r2SCAN gives orthorhombic SrBiO<sub>2</sub>I [Cmcm] an rms displacement of O along the a axis at 298 K of 0.091 Å, an rms displacement u<sub>rms</sub> of O along [010] at T = 298 K of 0.123 Å, an rms displacement of O along c at 298 K of 0.090 Å, an rms displacement of I along the a axis at 298 K of 0.129 Å, an rms displacement u<sub>rms</sub> of I along [010] at T = 298 K of 0.134 Å and an rms displacement of I along c at 298 K of 0.119 Å.